First-principles data

| formula | symmetry | case | functional | remark | surface energy per unit area [J/m²] |
|---|---|---|---|---|---|
| (010)-oriented disodium cyanamide surface | C2/m, No. 12 | 9.9 Å thick layer | r2SCAN | - | 0.35 |
| BaAgSbSe3 | P21/m | (010) surface, 8.5 Å film | PBEsol | - | 0.44 |
| (100)-oriented KLiZnTe2 surface | I-4m2, No. 119 | 8.7 Å thick layer | r²SCAN+D3(BJ)-ATM | - | 0.44 |
| (010)-oriented VNb2TaO8 surface | Imm2, No. 44 | 10.2 Å thick layer | HSE06 | not the ground state; doubtful: it includes the strain energy of another functional's geometry | 0.55 |
| (100)-oriented GdCuGa3 surface | I4mm, No. 107 | 6.1 Å thick layer | HSE06 | doubtful: it includes the strain energy of another functional's geometry | 1.18 |
| (11-20)-oriented AuAg3In surface | R3m, No. 160 | 7.4 Å thick layer | SevenNet-l3i5 (machine-learned potential) | - | 0.60 |
| (100)-oriented NbIr surface | Pmma, No. 51 | 13.7 Å thick layer | HSE06 | doubtful: it includes the strain energy of another functional's geometry | 2.25 |
| (100)-oriented Y3Fe2B2N3 surface | I4/mmm, No. 139 | 3.4 Å thick layer | vdW-DF2 | doubtful: it includes the strain energy of another functional's geometry | 1.82 |